Zr3Co2PdAl3 (P31m), neutral Zr vacancy, 27-atom cell
functional: DFT-PBEsol
density of states within about 0.4 eV of the Fermi level: 0.715 states/eV per atom

tetragonal InPt₂ScSr (I-4m2, tetragonal), niobium at the scandium position, substitution level 1/5
functional: DFT-r2SCAN
density of states within about 0.4 eV of the Fermi level: 0.656 states/eV per atom

tetragonal Fe₄Ni₃Pd₂Pt (P4mm, tetragonal)
functional: DFT-PBEsol
density of states within about 0.4 eV of the Fermi level: 0.933 states/eV per atom
spin polarisation near the Fermi level: -42.41 %
largest spin moment on one atom: 2.818 μB

orthorhombic As₂SSb₂Sc₅ (Imm2, orthorhombic)
functional: rMS-RPBEl
density of states within about 0.4 eV of the Fermi level: 0.250 states/eV per atom

tetragonal Ca₂Ga₄InPt₃ (P-4m2, tetragonal), neutral platinum-on-gallium antisite defect (site 1 of 3), calculated in a cell of 30 atoms
functional: DFT-r2SCAN
density of states within about 0.4 eV of the Fermi level: 0.421 states/eV per atom

Ba3HfZr2P6 (C2/m)
functional: TPSS
density of states within about 0.4 eV of the Fermi level: 0.207 states/eV per atom

tetragonal In₂NZr₄ (I4₁/amd, tetragonal), hafnium at the zirconium position (14-fold site), substitution level 1/16
functional: DFT-HSE06
density of states within about 0.4 eV of the Fermi level: 0.446 states/eV per atom

tetragonal ordered CuIn₁.₅Ga₀.₅ (P-4m2, tetragonal), silver at the indium position (site 2 of 3), substitution level 1/12
functional: DFT-HSE06
density of states within about 0.4 eV of the Fermi level: 0.293 states/eV per atom

D022 Al₃Ta, vanadium at the tantalum position, substitution level 1/9
functional: DFT-HSE06
density of states within about 0.4 eV of the Fermi level: 0.128 states/eV per atom

hexagonal CaGa₃Zn₂ (P6/mmm, hexagonal), aluminum at the zinc position, substitution level 1/12
functional: r2SCAN+SOC
density of states within about 0.4 eV of the Fermi level: 0.318 states/eV per atom

orthorhombic ordered ScSe₀.₂₅S₀.₇₅ (Cmmm, orthorhombic), neutral selenium vacancy defect, calculated in a cell of 32 atoms
functional: DFT-PBEsol
density of states within about 0.4 eV of the Fermi level: 0.493 states/eV per atom

PdAu6Cu (P4/mmm)
functional: vdW-DF3-opt1
density of states within about 0.4 eV of the Fermi level: 0.319 states/eV per atom

tetragonal AlMg₄Pt₅ (P4/mmm, tetragonal), neutral magnesium-on-aluminum antisite defect, calculated in a cell of 40 atoms
functional: DFT-HSE06
density of states within about 0.4 eV of the Fermi level: 0.199 states/eV per atom

orthorhombic LaMgSn (Fmmm, orthorhombic)
functional: DFT-PBEsol
remark: doubtful: it relaxed to a cell whose proportions differ from the given one's by over 8%
density of states within about 0.4 eV of the Fermi level: 0.543 states/eV per atom
shear modulus (Hill average): 34.24 GPa
Young's modulus (Hill average): 84.92 GPa
elastic constant C11: 97.45 GPa
elastic constant C12: 49.95 GPa
elastic constant C13: 21.03 GPa

Nb, substitutional zinc, substitution level 1/32
functional: DFT-PBEsol
density of states within about 0.4 eV of the Fermi level: 1.304 states/eV per atom

RuGa2Al6 (P31m)
functional: DFT-PBEsol
density of states within about 0.4 eV of the Fermi level: 0.291 states/eV per atom